Simulation summary

With r²SCAN+rVV10, we obtain for the band of the antisymmetric deformation of CH3 bonded to three Ru (2 modes per cell) at the reacting site after the step SiMe3* → SiMe2* + Me* (earlier: SiMe3(NMe2) dissociates at its bond to NMe2) on adsorbate-free Ru(0001) (1.0 nm² cell) (remark: such values missed their lab check in r2SCAN+rVV10; the product may have lower forms) a harmonic wave number of the lowest-energy mode in the band of 1310 cm^-1 and a max. harmonic freq. in the band of 1324 cm^-1.

With PBEsol on HSE06 geometries, we obtain for an Al–F defect pair (Al_Si–F_i) in 4H-carborundum (P6_3mc, No. 186) (4H polytype, charge -1, spin 1/2, on the hexagonal site of Si, about C1 symmetry, nucleus: F with 1 Al at 1.77 Å and 1 Si at 1.83 Å, part of the defect, 2.21 Å from the atom with the most spin) (remark: this charge is never the stable one) a Voronoi spin population of the atom of 0.063 electrons.

Calculations on the removal of one surface atom as SiI2(g) on bare buckled-dimer Si(100), p(2×2) cell, following iodine adsorption to 8.5 × 10¹⁴ cm⁻² (1.18 nm² cell) with HSE06//r²SCAN+rVV10 (remark: not checked against measurements; a rebuilt layer, which a real surface needn't reach; an upper bound) yield an energy cost of removal at the easiest site found, with any ligands abstracted from the surface of 0.19 eV.

Calculations on C on O's site in HfO2 (Pca21) (on the O site with 4 Hf neighbours at a mean 2.18 Å, net spin 1 μB at charge -1 and 0 μB at charge -2) with DD-r²SCAN (remark: such values missed their lab check) yield a vertical emission energy for radiative capture of an electron by the defect in charge state -1 of 2.17 eV, a vertical excitation energy from the defect level to the CBM, initial charge state -2 of 4.37 eV, a vertical photoluminescence energy for hole capture at charge -2 of 2.51 eV and a vertical optical ionization energy, hole to the valence band, initial charge state -1 of 4.70 eV.

With r²SCAN+rVV10, we obtain for a surface N atom (bonded to H and 3 Ti, and to Hf of the adsorbate; donating an H bond to Cl; 0.1 Å above the adsorbate-free surface's top heavy atom; one of 2 alike) beside intact adsorbed HfCl4 on NH-terminated TiN(111) (1 ML of NH on the sites of the next N layer) (coverage 1.08 per nm²) (remark: an idealized termination) an internuclear distance of the nitrogen-hydrogen bond of 1.03 Å, a distance from N to its nearest bonded Ti neighbour of 2.07 Å, a longest N–Ti bond of 2.20 Å, an interatomic distance of the N-Hf bond (substrate to adsorbate) of 2.28 Å and a H-to-acceptor separation in the H bond donated to chlorine of 2.29 Å.

With PBEsol ΔSCF on r²SCAN+rVV10 geometries, we obtain for a C atom (in CH3; bonded to 3 H, and to 3 Cu of the surface) of the adsorbed product of the step Pt(MeCp)Me3 → Pt(MeCp)Me2* + Me* on adsorbate-free Cu(111) (coverage 1.14 per nm²) (remark: not checked against measurements; the product may have lower forms) a core-level C 1s binding-energy shift (relative to C bonded to 3 H and C in gaseous Pt(MeCp)Me3, after adding the adsorbate-free surface's work function) of -1.99 eV.

With binary-encounter-Bethe (BEB) theory on G0W0 levels//ωB97X-D3(BJ), we obtain for gaseous ZrCl4(OH2) (name: aquatetrachlorozirconium) (remark: not checked against measurements) a total electron-impact ionization cross section at the peak of 20.3 Å² and an electron kinetic energy at the ionisation cross-section peak (E_peak) of 71 eV.

With RPBE//rev-vdW-DF2, we obtain for the reaction of adsorbed WO2Cl2 with adsorbed Si(CH3)3 to form adsorbed WO2Cl and SiCl(CH3)3 on W(110) (remark: a pose with a barely broken bond is lower; an earlier saddle may be higher) an E_act vs. separately adsorbed reactants of 1.44 eV.

Calculations on an O dangling bond (backed by one Al) near the interface of amorphous Al2O3 on monolayer WSe2 (1.1 Å into the amorphous Al2O3 from interface 2, total charge 0, reaction: O-H → bare O + H on a nearby anion) with HISS + transition-state theory with a kT/h prefactor (remark: one path at one site in one model; not checked against measurements) yield a log10(kf/s⁻¹) with zero-point energy correction at 125 °C of 1.0 and a log10(kf/s⁻¹) with zero-point energy correction at 400 °C of 6.1.

Calculations on the reaction Al-N + CH3OH → Al-OCH3 + H-N of one molecule with one Al-N bond in vitreous AlN (at one 1.9 Å bond picked for a low transition state, with the attacked Al bonded to 4 N, and the leaving N to 5 Al at angles of 85°, 96°, 104° and 133° to the bond) with r²SCAN on r²SCAN+rVV10 geometries (remark: not checked against measurements; a learned potential made the glass; other bonds change too; the search is unsure in glasses with a metal) yield an energy of the molecular precursor state relative to the gas-phase molecule plus the empty glass of 3.22 eV.

Calculations on the aqueous-phase reaction of NH2O⁻ with Si(SiH3)2F-SiH3 (Si cluster model) that breaks the Si-Si bond (3 further explicit waters, etchant at 1 mol/L, associative path) with r²SCAN-D4/SMD//B3LYP-D4 (remark: this method missed its lab check) yield a G(product complex) − G(separated reactants) at 25 °C of -110.8 kJ/mol.

Calculations on Ir substituting for Si in beta-trisilicon tetranitride (P6_3/m, No. 176) (charge -2, spin 1/2, about C1 symmetry, nucleus: Si with 4 N at 1.64 to 1.76 Å, 3.14 Å from the atom with the most spin) with r²SCAN on HSE06 geometries (remark: the ground state is unsure; the isotropic part lacks core polarization) yield an isotropic HFCC of ²⁹Si of 9.17 MHz and an anisotropic part b of the silicon-29 hyperfine interaction (where A∥ = a + 2b) of -1.01 MHz.

Calculations on a F–vacancy defect pair (F_O–V_Ge) in alpha-quartz germanium(IV) oxide (charge 0, spin 1/2, about C1 symmetry, nucleus: Ge with 4 O at 1.74 to 1.77 Å, 1.77 Å from the atom with the most spin) with HSE06 yield a ⁷³Ge NQCC (eQV_zz/h) of 5.52 MHz, a nuclear quadrupole coupling asymmetry η of 0.32, a Voronoi spin population of the atom of -0.005 electrons, a spin-up minus spin-down s occupation in the atom's PAW sphere of -0.008 electrons, an integrated p spin density inside the atomic PAW sphere of -0.012 electrons and a d-projected spin magnetization within the atom's PAW sphere of 0.008 electrons.

With rev-vdW-DF2, we obtain for the reaction HfF4* + SiCl3* → HfF3* + SiCl3F* on Si-terminated HfSi(210) (axes b < c < a) (remark: this method missed its lab check; further bonds break past the saddle; the top lies below the separated reactants or products) an E_act vs. separately adsorbed reactants of 1.48 eV.

With RPBE, we obtain for In2O3 (diindium trioxide) (Ia-3, No. 206) (bixbyite-type structure, in shear on (011) along [11-1], other stresses relaxed) a true shear stress at a shear strain of 21% of 9.63 GPa, a true shear stress at a shear strain of 22.8% of 9.77 GPa, a true shear stress at a shear strain of 23.6% of 9.77 GPa and a true shear stress at a shear strain of 24.5% of 9.08 GPa.

With r²SCAN + harmonic transition-state theory, we obtain for a threefold-coordinated Ga atom with one dangling bond and three N neighbours, near the interface between SiO2 and the polar faces of Al0.25Ga0.75N (0.6 Å into the Al0.25Ga0.75N from interface 1, the metal face, (0001), of Al0.25Ga0.75N against SiO2, total charge 0, reaction: among the atoms of Ga-H + HF, a step that breaks Ga-H and O-H and forms Al-F, Ga-O, Ga-O and H-H) (remark: one path at one site in one model; a more direct path may be much lower; may include a change elsewhere in the stack; more than one step, with one saddle converged; only H's modes are counted, with one too many at the saddle; no tunnelling; not checked against measurements) a kH/kD for the forward reaction at 125 °C of 2.4, a kH/kD for the forward reaction at 400 °C of 1.6, a H/D KIE for the reverse step at 125 °C of 1.7 and a H/D KIE for the reverse step at 400 °C of 1.5.